Calculated properties

TiSi₄TaC₆ (P3m1, no. 156), +1.2% equibiaxial strain in (101̄0) / PET-OMAD-S (machine-learned potential) / cell volume per atom: 12 A^3/atom